First-principles data

LuPtP (P-6m2), (11-20) slab, 6.1 Å film
functional: PBEsol
theoretical energy gap: 0.00 eV

Pb8Se3S3 (C2/m)
functional: r2SCAN
volume per atom: 28.6 Å^3/atom

Cs2RbInI4 (P2/m), tellurium substituting for iodine (Te(I)) (next to 3 Cs, 1 In and 2 Rb), 1 in 16
functional: MVS
net spin magnetic moment per cell: 1 μ_B
largest local spin magnetic moment μ_spin: 0.356 μ_B

YAg7Al5 (C2), neutral antisite silver on the aluminum sublattice (Ag(Al)) (site 1 of 3), 26-atom cell
functional: AM05
density of electronic states g(E) within roughly 0.4 eV on either side of the Fermi level: 0.319 states/eV per atom

MnGe (P6/mmm), (10-10) slab, 15.9 Å film
functional: r²SCAN+rVV10
WF: 4.52 eV

Sr4IrAu (P4/mmm), (101) slab, 16.9 Å film
functional: PBEsol
WF: 2.62 eV

Ge4S2SeTe (R3m)
functional: HSE06
theoretical energy gap: 0.62 eV

Co6GaAl5 (Cmmm), (010) slab, 18.0 Å film
functional: OFR2
WF: 4.86 eV

SrTiO3 (P21/m)
functional: HSE06
theoretical energy gap: 5.76 eV
experiment: SrTiO3 (perovskite): band gap 3.2 eV (indirect, approximate)

MgZn2F6 (P-31m)
functional: PBEsol
Debye temperature ΘD from the average sound velocity: 454.2 K

SrPtIn (P213), (001) slab, 3.5 Å film
functional: HISS
density of electronic states g(E) within roughly 0.2 eV on either side of the Fermi level: 0.812 states/eV per atom

Sc4In2AlN7 (Imm2), neutral missing nitrogen atom (V(N)) (site 1 of 7), 28-atom cell, from the pure elements
functional: LDA
remark: doubtful: it includes the strain energy of another functional's geometry
formation enthalpy: 3.27 eV

Mo2OsTe4 (P-1)
functional: r2SCAN
formation enthalpy: -0.30 eV atom⁻¹

CoSBr (C2/m)
functional: HSE06
remark: doubtful: it includes the strain energy of another functional's geometry
formation enthalpy: -0.55 eV atom⁻¹

Sn3Ge2Si (I-4m2), (100) surface, 4.3 Å film, hydrogen-capped
functional: HSEsol
theoretical smallest valence-to-conduction band gap at the same k-point: 2.271 eV

TaMo3Se6Te2 (P-6m2), tungsten substituting for molybdenum (W(Mo)) (site 1 of 2), 1 in 12
functional: rVV10
remark: doubtful: the cells may differ in a second way, such as a distortion that only some of them made, so their differences needn't come from the stated change
density of electronic states g(E) within roughly 0.4 eV on either side of the Fermi level: 0.240 states/eV per atom

In2AlAsSb2 (Pm), neutral missing aluminum atom (V(Al)) (next to 2 As and 2 Sb), 24-atom cell, from the pure elements
functional: vdW-DF2
remark: doubtful: it includes the strain energy of another functional's geometry
formation enthalpy: 1.45 eV

Hf3Ta2NbC6 (P-3m1), neutral missing hafnium atom (V(Hf)) (site 1 of 2), 36-atom cell
functional: PBEsol
density of electronic states g(E) within roughly 0.4 eV on either side of the Fermi level: 0.249 states/eV per atom

BaLaSb (I4/mmm)
functional: WC
volume per atom: 37.0 Å^3/atom

CsCrTe2 (R3m), neutral antisite chromium on the tellurium sublattice (Cr(Te)) (site 1 of 2), 28-atom cell
functional: PBEsol
theoretical E_gap (HOMO-LUMO): 0.113 eV

Pb4S3Se (P-1), neutral missing sulfur atom (V(S)) (site 2 of 2), 32-atom cell
functional: r2SCAN
average outward movement of the atoms coordinating the defect site: -0.043 Å
largest displacement magnitude among host-lattice atoms: 0.078 Å

Mn2Co (I41/amd), (001) slab, 15.6 Å film
functional: PBEsol
remark: not the ground state; doubtful
WF: 4.58 eV

HfPdAs (P-62m), (10-10) slab, 11.5 Å film
functional: HSE06
theoretical energy gap: 0.00 eV

Mo5RuPtAl (Pmm2), palladium substituting for platinum (Pd(Pt)), 1 in 4
functional: WC
remark: doubtful: it includes the strain energy of another functional's geometry
substitution energy: 0.72 eV

Ti5TaAl6 (Cmmm), Zr substituting for Ti (next to 8 Al, 1 Ta and 3 Ti), 1 in 15
functional: PBEsol
density of electronic states g(E) within roughly 0.4 eV on either side of the Fermi level: 0.786 states/eV per atom

SrYAgSe3 (C2/m), neutral Ar interstitial, 36-atom cell, from the pure elements
functional: PBEsol
formation enthalpy: 1.98 eV

Mg2AgInTe4 (I-42m), Pb substituting for In, 1 in 5
functional: r2SCAN
substitution energy: 1.12 eV

MgZn3Se3Te (R3m)
functional: rMS-RPBEl
remark: doubtful: it includes the strain energy of another functional's geometry
formation enthalpy: -0.70 eV atom⁻¹

Fr2KYBr6 (Fm-3m), neutral antisite potassium on the francium sublattice (K(Fr)), 40-atom cell
functional: r2SCAN
theoretical widest band gap in the vicinity of the Fermi level: 4.805 eV
theoretical E_gap (HOMO-LUMO): 4.805 eV

Ge6Si5C3 (Cm), neutral missing silicon atom (V(Si)) (site 5 of 5), 28-atom cell, from the pure elements
functional: r2SCAN
formation enthalpy: 1.96 eV

YCo2P2 (P4/nmm), (100) slab, 7.7 Å film
functional: r2SCAN
average nearest-neighbor distance: 2.315 Å
separation of the film's two opposite outermost atomic planes: 6.391 Å
shortest interatomic distance d_min: 2.159 Å

Ba2MgAu4Si3 (P-4m2)
functional: rev-vdW-DF2
density of electronic states g(E) within roughly 0.4 eV on either side of the Fermi level: 0.422 states/eV per atom